{"formula": "otherwise H-covered Si(001)-2×1", "case": "reaction SiH4(g) → SiH3* + H* (dissociative adsorption) at neighbouring atoms of two dimers in one row (bare Si and bare Si), 2.36 nm² cell", "xc": "RPBE//r²SCAN+rVV10", "remark": "r2SCAN+rVV10 missed its lab check on barriers; the saddle may be that of another motion", "energy barrier measured from the adsorbed state [eV]": 0.02, "apparent activation energy (TS relative to the separated reactants) [eV]": 0.13, "ΔE‡_rev [eV]": 2.21, "overall reaction barrier, maximum energy rise from any state to a subsequent state [eV]": 0.13}
{"formula": "amorphous In-Ga-Zn-O (In:Ga:Zn = 1:3:2)", "case": "Ga atom (with a share of the trapped electrons; neighbours O at 1.84, 1.85 and 1.92 Å; nearest metal Ga at 2.51 Å; 1.55 Å from the defect) at an O vacancy (charge 0; the missing O was bonded to 1 In and 3 Ga; nearest metals Ga at 1.4 Å, Ga at 1.5 Å, Ga at 2.4 Å, In at 2.4 Å and Ga at 3.2 Å)", "xc": "HSE06 on r²SCAN geometries", "remark": "such values missed their lab check; a learned potential made the glass", "⁷¹Ga quadrupolar coupling constant C_Q [MHz]": 16.3, "asymmetry parameter η of the electric field gradient tensor": 0.18}
{"formula": "O vacancy near the SiO₂/Si₀.₇₅Ge₀.₂₅(001) interface, with Si₀.₇₅Ge₀.₂₅ strained to Si", "case": "0.9 Å into the Si0.75Ge0.25 from interface 1, total charge 0, reaction: Si-Si + H2 → Si-H + H-Si", "xc": "HISS", "remark": "one path at one site in one model; the reactants have a lower arrangement; not checked against measurements", "Ea,fwd [eV]": 1.58, "reaction energy ΔEr (EFS − EIS) [eV]": -0.75}
{"formula": "amorphous In-Zn oxide (In:Zn = 1:5)", "case": "hydroxyl's O at interstitial H (charge -1; with two electrons trapped on metals)", "xc": "LAK ΔSCF on r²SCAN geometries", "remark": "a learned potential made the glass; without the cell's charged background, about 0.2 eV higher per unit of positive charge; most sites may ionize in a larger cell; some sites include a lasting rearrangement of the glass; most sites are probably less stable than at charge +1", "mean O 1s core-level binding-energy shift over 8 sites (relative to the O mean in the defect-free film) [eV]": 1.12, "O 1s core-level binding energy shift relative to the O average in the defect-free film (minimum over 8 sites) [eV]": 0.23, "ΔBE(O 1s) relative to the O mean in the defect-free film (max of 8 sites) [eV]": 1.55, "O 1s core-level shift (CLS) from the mean O 1s binding energy of the defect-free film, averaged over the 3 sites with 1 In and 2 Zn nearest neighbours [eV]": 1.32, "O 1s XPS binding-energy shift from the element's average in the defect-free film (mean over the 3 sites 3-fold coordinated by Zn) [eV]": 1.09}